{"formula": "substitutional Ni on the Al site at the Σ3 (112)[1-10] symmetric tilt grain boundary of CsCl-type RuAl", "case": "most stable solute configuration, Γ = 1/0.87 atoms/nm²", "xc": "r2SCAN meta-GGA", "remark": "a lower, rearranged form isn't counted; the host has moments that may be an artifact", "distance from the Ni solute to the nearest Al atom [angstrom]": 2.52, "distance from the Ni solute to the nearest Ru atom [angstrom]": 2.53, "net Bader charge of the Ni solute [e]": -0.16, "Voronoi atomic volume of segregated Ni [Å3]": 13.2}